Computed values

zinc-blende InAs in F-43m, interstitial O / HSE (remark: a further charge may be stable; a lower state may be missing; this method missed its lab check) / sole stable charge state: 0.00 e
zinc-blende InSb in F-43m, Ga on In's site / r2SCAN+rVV10 with HSE06 band edges (remark: this method missed its lab check) / sole stable charge state: 0.00 e
zinc-blende aluminium arsenide in F-43m, Sb_As / HSE / sole stable charge state: 0.00 e
zinc-blende gallium(III) antimonide in F-43m, Al_Ga / HSE / sole stable charge state: 0.00 e
zinc-blende GeSi, C_Si / r2SCAN with HSE06 band edges / sole stable charge state: 0.00 e
tetragonal zirconium(IV) oxide, Er_Zr / r2SCAN with HSE06 band edges (remark: a further charge may be stable; this method missed its lab check) / sole stable charge state: -1 e
lead zirconate titanate 50/50 in R3m, Ta_Zr / r2SCAN with HSE06 band edges (remark: a further charge may be stable; this method missed its lab check) / sole stable charge state: 1 e
zinc-blende gallium monophosphide, N_P / r2SCAN with HSE06 band edges (remark: a further charge may be stable) / sole stable charge state: 0.00 e
4H-carborundum in P6_3mc, Hf_Si, Wyckoff 2a site, 4-fold coordinated by C, mean neighbour distance 1.88 Å / DD-RSH-CAM / sole stable charge state: 0.00 e
zinc-blende aluminum monophosphide, Ga_Al / HSE / sole stable charge state: 0.00 e
zinc-blende ZnSe in F-43m, Mg_Zn / r2SCAN with HSE06 band edges / sole stable charge state: 0.00 e
rhombohedral diantimony tritelluride, Al_Sb / r2SCAN+rVV10 with HSE06 band edges (remark: a further charge may be stable; this method missed its lab check) / sole stable charge state: 0.00 e
c-elemental silicon, Ge_Si / HSE / sole stable charge state: 0.00 e
α-tin(II) oxide in P4/nmm, Ba_Sn / r2SCAN+rVV10 with HSE06 band edges (remark: this method missed its lab check) / sole stable charge state: 0.00 e
rutile germanium(IV) oxide in P4_2/mnm, Hf_Ge / r2SCAN with HSE06 band edges / sole stable charge state: 0.00 e
anosovite-type tritantalum pentanitride, Ar_i / r2SCAN with HSE06 band edges (remark: a lower state may be missing) / sole stable charge state: 0.00 e
wurtzite cadmium(II) selenide, Co_Cd / DD-RSH-CAM (remark: this method missed its lab check) / sole stable charge state: 0.00 e
FeSi-type ruthenium monosilicide in P2_13, O_i / DD-RSH-CAM (remark: a further charge may be stable; a lower state may be missing; this method missed its lab check) / sole stable charge state: 0.00 e
CuAu-ordered GaAlAs2 in P-4m2, Gd on Al's site, an ordered alloy / DD-RSH-CAM / sole stable charge state: 0.00 e
tetraboron carbide in Cm, O_i / HSE (remark: a lower state may be missing; a further charge may be stable; this method missed its lab check) / sole stable charge state: 0.00 e
c-boron monophosphide, Sb_P / r2SCAN with HSE06 band edges / sole stable charge state: 0.00 e
diarsenic triselenide in C2/m, Ga_As, 4i Wyckoff site, 6 Se neighbours, mean distance 2.68 Å / DD-RSH-CAM (remark: a further charge may be stable; this method missed its lab check) / sole stable charge state: 0.00 e
2H-moly disulfide in P6_3/mmc, Pt_i / r2SCAN+rVV10 with HSE06 band edges (remark: a lower state may be missing; a further charge may be stable) / sole stable charge state: 0.00 e
wurtzite gallium mononitride in P6_3mc, Y_Ga / HSE / sole stable charge state: 0.00 e